Simulation summary

Q: What does r2SCAN give for tetragonal TiCoRu2B (No. 127)?
A: The bulk modulus is 260 GPa.

Task: estimate the r2SCAN result for tetragonal NaBrF4 (No. 82).
Answer: ΔHf -1.63 eV/atom

Task: estimate the r2SCAN+rVV10 result for tetragonal NaMg2GaTe4 (No. 82).
Answer: calculated bandgap 1.84 eV

Q: What does r2SCAN give for triclinic Sc2Ga5RhO12 (No. 2)?
A: The shear modulus of elasticity is 73 GPa and the modulus of elasticity is 193 GPa.

Q: What does r2SCAN give for tetragonal NiGa4N5 (No. 115)?
A: The bulk modulus is 195 GPa.

Q: What does r2SCAN give for monoclinic Sr2CaWO6 (No. 14)?
A: The bulk modulus is 127 GPa.

Q: What does r2SCAN give for trigonal CuAl5O9 (No. 150) (remark: the magnetic order is undecided)?
A: The maximum local magnetic moment is 1.03 μ_B, the Js is 0.18 T and the E(lowest non-FM order) − E(FM) is 0.0 meV per magnetic atom.

Task: estimate the r2SCAN result for trigonal Pt3CuSn4 (No. 164).
Answer: net magnetization 0.00 μ_B/atom

Q: What does r2SCAN give for CsInW2O8 (P-3m1)?
A: The bulk modulus is 28 GPa.

Task: estimate the r2SCAN result for monoclinic La2Y3TaWO12 (No. 5).
Answer: ΔHf -3.47 eV/atom

Q: What does r2SCAN give for trigonal MgCr9Te10 (No. 164)?
A: The maximum local magnetic moment is 3.86 μ_B, the Js is 0.87 T, the absolute DOS spin polarization at EF is 100 % and the E(lowest non-FM order) − E(FM) is 7 meV per magnetic atom.

Q: What does r2SCAN give for Mg2Sc2Zr2N3 (P-3m1)?
A: The ΔHf is -1.38 eV/atom.

Task: estimate the r2SCAN result for orthorhombic Hf2Nb3AlGeSi2 (No. 62).
Answer: volume per atom 17.0 Å³ per atom

Task: estimate the r2SCAN+rVV10 result for tetragonal Sc2Ni2SnTe (No. 122).
Answer: ΔHf -0.90 eV/atom

Q: What does HSE06 give for cubic Hf3N4 (I-43d)?
A: The calculated bandgap is 1.95 eV.
When it is measured, the band gap is 1.8 eV (cubic Th3P4 type, nearly direct; spectroscopy combined with theory, soft X-ray spectroscopy).

Task: estimate the rev-vdW-DF2 result for monoclinic RhBiSb (No. 14).
Answer: crystal density 10.15 g/cm^3, formation energy ΔEcp relative to the most competing phases -4 meV atom⁻¹ and density of states at the Fermi energy 0.13 per eV per atom